Simulation summary

Within PBEsol, Ag2In2GeO6 (C2/m) is found to have a transverse speed of sound in a polycrystal of 2.173 km/s and an elastic Debye temperature of 298.0 K.